DFT results

alpha-cristobalite SiO2 (101) with NH2 sites at an areal density of 4.9 per nm², reaction N-H* + HfCl4 → N-HfCl3* + HCl (first ligand exchange), 1.63 nm² cell | transition-state theory on rev-vdW-DF2//r2SCAN+rVV10 (remark: r2SCAN+rVV10 missed its lab check on barriers; the products lie above the transition state; the surface is metastable, as it has a lower form) | log₁₀ of the rate of crossing the barrier from the gas, per free site, in s⁻¹, at p = 1 Torr and T = 300 °C 2.7 | log₁₀ of the rate of crossing the barrier from the gas, per free site, in s⁻¹, at p = 1 Torr and T = 400 °C 2.2 | log10 k (s⁻¹) for barrier crossing from the adsorbed state, 100 °C -1.1 | log10 k (s⁻¹) for barrier crossing from the adsorbed state, 200 °C 1.7 | log10 k (s⁻¹) for barrier crossing from the adsorbed state, 300 °C 3.5 | log10 k (s⁻¹) for barrier crossing from the adsorbed state, 400 °C 4.8
Si(100)-(2×1):F with one F per dimer atom, etch step (*Si)SiF3 + HCl(g) → *SiH + SiClF3(g) (HCl breaking the last Si-Si back bond; once the site has reacted with 2 F2), 1.18 nm² cell | transition-state theory on HSE06-D3(BJ)//r2SCAN+rVV10 with a ωB97M-V cluster correction (remark: r2SCAN+rVV10 missed its lab check on barriers) | base-10 logarithm of the reaction rate in s⁻¹ per unoccupied site, starting from the gaseous reactant at 1 Torr and 25 °C -28.2 | base-10 logarithm of the reaction rate in s⁻¹ per unoccupied site, starting from the gaseous reactant at 1 Torr and 250 °C -14.9 | base-10 logarithm of the reaction rate in s⁻¹ per unoccupied site, starting from the gaseous reactant at 1 Torr and 600 °C -7.8 | log₁₀ of the surface reaction rate constant k (s⁻¹) from the adsorbed state at 25 °C -21.1